Computed values

[r2SCAN] cubic cesium cadmium bromide: m_e* = 0.19 mₑ
[r2SCAN+D3(BJ)] BiSbSeTe₂ (No. 6): m_e* = 0.17 mₑ
[PBE+D3(BJ)] Ca₈P₂SbAsI₄ (No. 2) (remark: doubtful): m_e* = 0.46 mₑ
[r2SCAN+D4] AlCl3 (C2/m), sheet, 2 layers (remark: doubtful): m_e* = 1.17 mₑ
[PBE+D3] 1T-SnSSe: m_e* = 0.35 mₑ
[r2SCAN] In2GaAlSb4 (I-42m): m_e* = 0.03 mₑ
[r2SCAN+D3(BJ)] NaLiSi₄N₆ (No. 8): m_e* = 0.49 mₑ
[PBEsol] NaLiCO3 (C2/m): m_e* = 0.70 mₑ
[PBE] calcium tungsten molybdenum oxide Ca₂WMoO₈ (No. 82) (remark: doubtful): m_e* = 3.74 mₑ
[mBJ] Mg2TeSe (R-3m): m_e* = 0.28 mₑ
[SCAN] InGa₅Al₂P₆Sb₂ (No. 42): m_e* = 0.13 mₑ
[PBEsol+D3] Na₂ZnGeO₄ (No. 20): m_e* = 0.36 mₑ
[WC] Al2SbAs (Pmc21): m_e* = 0.12 mₑ
[r2SCAN] K₂Na₂H₄Se₃S (No. 8): m_e* = 0.36 mₑ
[PBEsol] Hf₂PtNiSn₂ intermetallic (No. 160): m_e* = 0.78 mₑ
[PBE+D3(BJ)] Bi3SbSe2STe3 (Cm): m_e* = 0.17 mₑ
[LDA] Zn₄S₂SeTe (No. 8): m_e* = 0.10 mₑ
[revPBE] In3Al2GaP3As3 (Cm): m_e* = 0.09 mₑ
[r2SCAN+D3(BJ)-ATM] Sc3In4GaBAl3N12 (P3): m_e* = 0.22 mₑ
[PBEsol] HfSnSi₂O₈ (No. 119): m_e* = 0.42 mₑ
[PBEsol] LuAlO₃ (LuAP) (No. 161) (remark: doubtful: the cell isn't fully relaxed): m_e* = 0.38 mₑ
[LDA] scandium indium gallium oxide ScIn₂GaO₆ (No. 146): m_e* = 0.29 mₑ
[r2SCAN] Mg₂Cd₂Zn₃HgTe₈ (No. 8): m_e* = 0.12 mₑ
[PBEsol] BiScSb₂Se₂Te₄ (No. 6): m_e* = 0.40 mₑ
[rev-vdW-DF2] Mo₄S₅SeTe₂ (No. 8): m_e* = 0.59 mₑ
[r2SCAN] Sr3AsBr3 (Pm-3m): m_e* = 0.41 mₑ
[PBE+D3(BJ)] ordered W₀.₅Mo₀.₅S₂ (No. 8) (remark: doubtful): m_e* = 0.58 mₑ
[PBE+D3(BJ)] ordered WS₀.₅Se₁.₅ (No. 10), isolated sheet, 2 layers thick (remark: doubtful): m_e* = 0.55 mₑ
[PBE] β-quartz germanium dioxide (No. 180): m_e* = 0.37 mₑ
[r2SCAN+D3(BJ)-ATM] β-GaS (P63/mmc): m_e* = 0.56 mₑ
[r2SCAN] HfZrSnGeO₈ (No. 47): m_e* = 0.36 mₑ
[r2SCAN+D3(BJ)] Hf₂Sn₂S₃Se₅ (No. 8), isolated sheet, 1 layer thick: m_e* = 0.65 mₑ